Formula & System & Theory & Remark & Result \\
\hline
Zr at a Σ = 7 (321)[-111] symmetric tilt boundary in BCC Mo & one impurity atom per 0.93 nm² & RPBE & the same calculation in r2SCAN missed its lab check & segregation energy from a substitutional site in bulk Mo (negative if bound) (most stable site) -0.87 eV \\
aluminum at the coincidence-lattice interface of molybdenum (110) with the tantalum-terminated (0001) face of WC-type TaN & A = 1.05 nm² per solute, coincidence lattice of 15:14 surface meshes, azimuthal rotation 0.4°, TaN strained by 1.4% and -0.7% & RPBE & not checked against measurements; an idealized interface, with no sites tried inside the TaN & segregation energy from a substitutional site in bulk Mo (negative if bound) (most stable site) -0.14 eV \\
F segregated to the coincidence interface between Mo(110) and Ti(0001) & 1.05 nm² of interface per solute atom, supercell with 15:14 surface cells, rotation angle 0.4°, in-plane strains in Ti of 1.4% and -0.6% & RPBE & not checked against measurements; an idealized interface, with no sites tried inside the Ti; the partner has distorted; a lower, rearranged form isn't counted & segregation energy from a substitutional site in bulk Mo (negative if bound) (most stable site) -4.47 eV \\
Re at the coincidence boundary between Mo (110) and TiN (001) & substitutional at the Mo site under greatest compression, 0.84 nm² per solute, 12:10 supercell matching, rotation 26.2°, in-plane strain in TiN of -1.9% and -4.1% & DFT (r2SCAN) & not checked against measurements; an idealized interface, with no sites tried inside the TiN & segregation energy from a substitutional site in bulk Mo (negative if bound) -0.20 eV \\
Al at the coincidence interface of Mo(110) with β-Si3N4(0001) & substituting on the most compressed Mo site, one solute atom per 1.05 nm², matched at 15:2 surface cells, rotated by 19.5°, Si3N4 strained by 3.6% and 1.5% & DFT (r2SCAN) & not checked against measurements; an idealized interface, with no sites tried inside the Si3N4 & segregation energy from a substitutional site in bulk Mo (negative if bound) 0.41 eV \\
F segregated to the coincidence interface between Mo(110) and Ru(0001) & substituting on the most compressed Mo site, one solute atom per 1.05 nm², matched at 15:16 surface cells, rotated by 24.7°, Ru strained by 3% and 0.9% & DFT (r2SCAN) & not checked against measurements; an idealized interface, with no sites tried inside the Ru & segregation energy from a substitutional site in bulk Mo (negative if bound) -0.66 eV \\
sulfur at the coincidence-lattice interface of molybdenum (110) with the aluminum-terminated (0001) face of α-phase Al2O3 & A = 0.77 nm² per solute, coincidence lattice of 11:4 surface meshes, azimuthal rotation 7.1°, Al2O3 strained by 2.4% and -3.9% & RPBE & not checked against measurements; an idealized interface, with no sites tried inside the Al2O3; the cell's two interfaces act on each other across the thin layer & segregation energy from a substitutional site in bulk Mo (negative if bound) (most stable site) -2.45 eV \\
Ta at the coincidence boundary between Mo (110) and 3C-SiC (111) terminated by Si & substitutional on Mo (1.0 Å from the interface plane, one solute per 0.84 nm²), 6:5 commensurate cells, misorientation 19.5°, SiC strains 2.3% and 0.2% & DFT (r2SCAN) & not checked against measurements; an idealized interface, with no sites tried inside the SiC & segregation energy from a substitutional site in bulk Mo (negative if bound) -0.01 eV \\
tungsten segregated at the Mo(110)∥N-terminated wz-AlN(000-1) coincidence interface & A = 0.84 nm² per solute, coincidence lattice of 6:5 surface meshes, azimuthal rotation 19.5°, AlN strained by 1.4% and -0.6% & RPBE & not checked against measurements; an idealized interface, with no sites tried inside the AlN & segregation energy from a substitutional site in bulk Mo (negative if bound) (most stable site) 0.00 eV \\